Simulation summary

## single Ni adatom on Ru(0001), with a quarter layer of O in hcp hollows (2×2), prior to any reaction with the substrate
RPBE results
remark: the same calculation in r2SCAN+rVV10 missed its lab check
−E_ads, relative to the free atom (positive for stable adsorption): 3.03 eV

## single Al adatom on the Pt(111) surface, prior to any reaction with the substrate
PBEsol results
remark: the same calculation in r2SCAN+rVV10 missed its lab check
−E_ads, relative to the free atom (positive for stable adsorption): 5.18 eV

## a single Rh adatom on bare Si(100), with buckled dimers (p(2×2)), including any reaction with the surface
PBEsol results
remark: the same calculation in r2SCAN+rVV10 missed its lab check; an atom lies within the surface; it reacts with the surface, and a lower structure may well be missing
−E_ads, relative to the free atom (positive for stable adsorption): 6.50 eV

## single Ir adatom on hydroxylated α-Al2O3(0001), with 15.3 bridging OH per nm², prior to any reaction with the substrate
PBEsol results
remark: the same calculation in r2SCAN+rVV10 missed its lab check
−E_ads, relative to the free atom (positive for stable adsorption): 1.75 eV

## a single Rh adatom on Ir(111), unreacted with the surface
r2SCAN+rVV10 results
remark: this method missed its lab check
−E_ads, relative to the free atom (positive for stable adsorption): 4.49 eV

## single W adatom on W(110), with half a layer of O in threefold hollows (2×1), including reactive configurations with the surface
r2SCAN+rVV10 results
remark: this method missed its lab check; it reacts with the surface, and a lower structure may well be missing
−E_ads, relative to the free atom (positive for stable adsorption): 5.82 eV

## a single Rh adatom on bare GaAs(110), including any reaction with the surface
PBEsol results
remark: the same calculation in r2SCAN+rVV10 missed its lab check; it reacts with the surface, and a lower structure may well be missing
−E_ads, relative to the free atom (positive for stable adsorption): 5.54 eV

## a single W adatom on bare GaN(10-10), unreacted with the surface
rev-vdW-DF2 results
remark: the same calculation in r2SCAN+rVV10 missed its lab check
−E_ads, relative to the free atom (positive for stable adsorption): 4.96 eV